DFT results

* YLi2RbF6 (space group P2_1/m, monoclinic): DFT-r2SCAN volume per atom 13.7 A^3/atom
* MgS2O7 (space group P2_1, monoclinic): DFT-PBE volume per atom 14.3 A^3/atom
* MnLiF4 (space group P-1, triclinic): r2SCAN+U volume per atom 16.3 A^3/atom
* ordered Cs0.5Rb0.5Te (space group P-62m, hexagonal): DFT-r2SCAN volume per atom 51.7 A^3/atom